Task: estimate the SevenNet-0 (machine-learned potential) result for zinc-blende ZnSe (space group F-43m) (-2.4% biaxial strain in the (001) plane).
Answer: energy relative to the unstrained structure 5.304 meV/atom and half-trace of the in-plane stress tensor (compression negative) -1.522 GPa

Task: estimate the GFN1-xTB (tight binding) result for ordered Ge0.75Si0.25 (space group P-4m2) (+4.5% [001] uniaxial strain).
Answer: energy relative to the unstrained structure 11.04 meV/atom and uniaxial stress (tension positive) 3.445 GPa

Q: What does rSCAN give for zinc-blende AlP (space group F-43m) (-1% biaxial strain in the (001) plane)?
A: The energy relative to the unstrained structure is 1.827 meV/atom and the half-trace of the in-plane stress tensor (compression negative) is -1.441 GPa.

Task: estimate the DFT-PBE result for ordered Sn0.25Si0.75 (space group P-4m2) ((001)-plane biaxial strain: +0.75%).
Answer: energy relative to the unstrained structure 1.000 meV/atom and half-trace of the in-plane stress tensor (compression negative) 0.937 GPa

Task: estimate the PET-OMat-S (machine-learned potential) result for CaMg2Sb2 (space group P-3m1) (-1.5% biaxial strain in the (0001) plane, other dimensions held).
Answer: energy relative to the unstrained structure 4.389 meV/atom and half-trace of the in-plane stress tensor (compression negative) -1.681 GPa

Q: What does DFT-PBEsol give for SrMg2Sb2 (space group P-3m1) ((0001)-plane biaxial strain: +2%)?
A: The energy relative to the unstrained structure is 6.343 meV/atom and the half-trace of the in-plane stress tensor (compression negative) is 1.673 GPa.

Q: What does DFT-PBE give for Ga2AlNAs2 (space group I-4m2) ((001)-plane biaxial strain: +1%)?
A: The energy relative to the unstrained structure is 1.511 meV/atom and the half-trace of the in-plane stress tensor (compression negative) is 1.299 GPa.

Task: estimate the DFT-PBEsol result for wurtzite BP (-3.6% biaxial strain in (11-20), no Poisson relaxation).
Answer: energy relative to the unstrained structure 47.12 meV/atom and half-trace of the in-plane stress tensor (compression negative) -19.45 GPa

Q: What does DFT-PBEsol give for LiBSiO4 (space group I-4) (+0.8% biaxial strain in the (001) plane)?
A: The energy relative to the unstrained structure is 0.382 meV/atom and the half-trace of the in-plane stress tensor (compression negative) is 1.145 GPa.

Task: estimate the PET-OMat-S+D3(BJ) (machine-learned potential) result for α-quartz SiO2 (space group P3121) (-0.5% biaxial strain in the (0001) plane).
Answer: energy relative to the unstrained structure 0.179 meV/atom and half-trace of the in-plane stress tensor (compression negative) -0.461 GPa

Q: What does PET-OMAD-S (machine-learned potential) give for fluorite-type PtGa2 (space group Fm-3m) (+2% biaxial strain in the (110) plane)?
A: The energy relative to the unstrained structure is 5.240 meV/atom and the half-trace of the in-plane stress tensor (compression negative) is 2.027 GPa.

Task: estimate the Tersoff (force field) result for 2H-SiC ((0001)-plane biaxial strain: -0.8%).
Answer: energy relative to the unstrained structure 2.494 meV/atom and half-trace of the in-plane stress tensor (compression negative) -4.892 GPa

Q: What does GFN1-xTB (tight binding) give for Pd ((001)-plane biaxial strain: +0.75%)?
A: The energy relative to the unstrained structure is -0.133 meV/atom and the half-trace of the in-plane stress tensor (compression negative) is -0.091 GPa.

Task: estimate the MACE-MPA-0+D3(BJ) (machine-learned potential) result for B3N2P (space group I-4m2) ((100)-plane biaxial strain: -1%).
Answer: energy relative to the unstrained structure 2.134 meV/atom and half-trace of the in-plane stress tensor (compression negative) -4.612 GPa

Q: What does DFT-PBEsol give for B3 ZnO ((001)-plane biaxial strain: -0.75%)?
A: The energy relative to the unstrained structure is 0.452 meV/atom and the half-trace of the in-plane stress tensor (compression negative) is -0.753 GPa.

Q: What does r²SCAN+rVV10 give for graphite (C) (space group P6_3/mmc) (+1.5% biaxial strain in (0001), no Poisson relaxation)?
A: The energy relative to the unstrained structure is 14.64 meV/atom and the half-trace of the in-plane stress tensor (compression negative) is 18.11 GPa.